First-principles data

HSE06 predicts that Tiᵢ in 4H-silicon carbide (4H polytype, charge +2, spin 1, about C3v symmetry, nucleus: Si with 4 C at 1.88 Å, 3.95 Å from the atom with the most spin, mean of 3 alike) (remark: the isotropic part lacks core polarization) has a ²⁹Si principal hyperfine coupling constant (smallest in magnitude) of 4.56 MHz, a ²⁹Si hyperfine parameter A_2 (principal values ordered by magnitude) of 4.66 MHz and a ²⁹Si HF tensor principal value A_ii (largest in magnitude) of 5.21 MHz.
HSE06 gives Zrᵢ in Si (silicon) (charge +1, spin 3/2, about Td symmetry, nucleus: Si with 4 Si at 2.35 to 2.36 Å, 5.96 Å from the atom with the most spin, mean of 12 alike) (remark: the isotropic part lacks core polarization) a ²⁹Si principal hyperfine coupling constant (smallest in magnitude) of -3.25 MHz, a ²⁹Si hyperfine parameter A_2 (principal values ordered by magnitude) of -3.28 MHz and a ²⁹Si HF tensor principal value A_ii (largest in magnitude) of -3.99 MHz.
HSE06 predicts that Se_{O} in α-quartz silica [P3₂21] (charge -1, spin 1/2, about C1 symmetry, nucleus: Si with 3 O at 1.67 to 1.69 Å and 1 Se at 2.43 Å, with the most spin) (remark: this charge is never the stable one; the isotropic part lacks core polarization) has a ²⁹Si principal hyperfine coupling constant (smallest in magnitude) of -1013 MHz, a ²⁹Si hyperfine parameter A_2 (principal values ordered by magnitude) of -1023 MHz and a ²⁹Si HF tensor principal value A_ii (largest in magnitude) of -1133 MHz.
HSE06 gives Zn_{Si} in sinoite (disilicon dinitride oxide) (charge +1, spin 3/2, about C1 symmetry, nucleus: Si with 1 O at 1.61 Å and 3 N at 1.70 to 1.74 Å, 1.74 Å from the atom with the most spin, mean of 3 alike) (remark: not fully relaxed; the isotropic part lacks core polarization) a ²⁹Si principal hyperfine coupling constant (smallest in magnitude) of 9.72 MHz, a ²⁹Si hyperfine parameter A_2 (principal values ordered by magnitude) of 9.97 MHz and a ²⁹Si HF tensor principal value A_ii (largest in magnitude) of 10.3 MHz.
HSE06 gives Taᵢ in β-silicon nitride (charge 0, spin 1/2, about S6 symmetry, nucleus: Si with 4 N at 1.73 to 1.75 Å, 3.48 Å from the atom with the most spin, mean of 6 alike) (remark: the isotropic part lacks core polarization) a ²⁹Si principal hyperfine coupling constant (smallest in magnitude) of 0.10 MHz, a ²⁹Si hyperfine parameter A_2 (principal values ordered by magnitude) of -0.40 MHz and a ²⁹Si HF tensor principal value A_ii (largest in magnitude) of -1.22 MHz.
HSE06 gives the (B_{Si} + V_{Si}) complex in zinc-blende SiGe (an ordered alloy, charge -1, spin 1, about Cs symmetry, nucleus: Si with 4 Ge at 2.40 to 2.42 Å, 2.42 Å from the atom with the most spin, mean of 2 alike) (remark: the isotropic part lacks core polarization) a ²⁹Si principal hyperfine coupling constant (smallest in magnitude) of -10.2 MHz, a ²⁹Si hyperfine parameter A_2 (principal values ordered by magnitude) of -11.2 MHz and a ²⁹Si HF tensor principal value A_ii (largest in magnitude) of -19.7 MHz.